Simulation summary

compound  symmetry  theory  result  measured
BiCuSn3Se5  P3m1  r²SCAN  ρ$_{calc}$ 6.47 g cm⁻³; E$_{compound}$ − E$_{competing}$ phases 55 meV atom⁻¹; cohesive energy per atom 3.22 eV/atom; D(E$_{F}$) 0.01 per eV per atom  -
rubidium disulfide (Rb$_{2}$S$_{2}$)  Immm  r²SCAN+rVV10  ρ$_{calc}$ 2.68 g cm⁻³; E$_{compound}$ − E$_{competing}$ phases 15 meV atom⁻¹; cohesive energy per atom 3.04 eV/atom  Rb2S2 (phase not stated): density 2.79 g/cm³
KNiCoTe2  I-4m2  r²SCAN  ρ$_{calc}$ 5.61 g cm⁻³; E$_{compound}$ − E$_{competing}$ phases 84 meV atom⁻¹; cohesive energy per atom 3.36 eV/atom; D(E$_{F}$) 0.45 per eV per atom  -
cadmium germanium nitride (CdGeN$_{2}$)  I$\bar{4}$2d  r²SCAN+rVV10  ρ$_{calc}$ 6.83 g cm⁻³; E$_{compound}$ − E$_{competing}$ phases 9 meV atom⁻¹; cohesive energy per atom 3.90 eV/atom  -
Ba2BiTe  I41/amd  r²SCAN+rVV10  ρ$_{calc}$ 5.36 g cm⁻³; cohesive energy per atom 3.77 eV/atom  -
SrNi$_{3}$O$_{6}$  Cm  r²SCAN+rVV10  ρ$_{calc}$ 5.01 g cm⁻³; cohesive energy per atom 4.92 eV/atom  -
potassium hexafluoroarsenate (KAsF$_{6}$)  Fm$\bar{3}$m  r²SCAN  ρ$_{calc}$ 2.27 g cm⁻³; E$_{compound}$ − E$_{competing}$ phases 30 meV atom⁻¹; cohesive energy per atom 3.74 eV/atom  -
KHgAs  P63/mmc  r²SCAN  ρ$_{calc}$ 5.83 g cm⁻³; E$_{compound}$ − E$_{competing}$ phases -39 meV atom⁻¹; cohesive energy per atom 1.85 eV/atom; D(E$_{F}$) 0.03 per eV per atom  -